Computed values

When Nb₂Te₉ (C2/c) (on the lattice of V2Te9) is calculated with HSE06+D3(BJ), the calculated smallest direct gap is 0.751 eV.
When MnPdN₂ (I4̄2d) (-3.6% uniaxial strain along [100], other dimensions held) is calculated with v2-sregTM, the density of states within about 0.2 eV of the Fermi level is 0.712 states/eV per atom.
When Sr₂FeNbO₆ (C2/m) is calculated with SOGGA (remark: not the ground state), the volume is 12.3 Å³ per atom.
When Zn₂HgS₂Te (I4̄m2) (at 3 GPa) is calculated with HSE, the lattice constant a is 4.062 Å, the lattice constant c is 17.23 Å, the density is 6.114 g/cm³, the mean distance to the nearest neighbour is 2.426 Å, the shortest distance from Zn to its first shell of neighbours is 2.362 Å and the longest distance from Zn to its first shell of neighbours is 2.578 Å.
We ran RPA@r2SCAN on Ti₄Si₂CN (P3̄m1) and found that its formation energy is -1.00 eV per atom.
We ran HSE on InPbGaF₆ (P312) (on the lattice of InCdGaF6) and found that its onset of strong absorption (10 per μm) is 4.131 eV, its reflectance at 589 nm is 7.747 %, its refractive index at 589 nm is 1.771, its extinction coefficient at 589 nm is 0.000, its refractive index at 193 nm is 1.756 and its extinction coefficient at 193 nm is 0.653.
When RbK₂Cu₃P₂ (R3̄m) is calculated with PET-OMat-S+D3(BJ) (machine-learned potential), the volume is 22.6 Å³ per atom.
When AgF₂H (R3̄m) (+1% biaxial strain in the (0001) plane) is calculated with LDA, the calculated band gap is 1.22 eV.